DFT results

VRh6In (space group P4/mmm) was studied in r2SCAN meta-GGA, where its bulk modulus equals 238 GPa.

YCu2As2 (space group P-3m1) was studied in r2SCAN meta-GGA, where its average volume per atom equals 18.6 A^3/atom.

Within HSE06 hybrid DFT, hexagonal Al₃CuNiPdZr₃ (space group P-6) (-0.75% equibiaxial strain in (11-20)) is found to have a calculated energy band gap of 0.00 eV.

tetragonal ZnPt₃V₂ (space group P4/mmm) (+0.8% equibiaxial strain in (110)) was studied in DFT (PBEsol), where its average volume per atom equals 13.9 A^3/atom.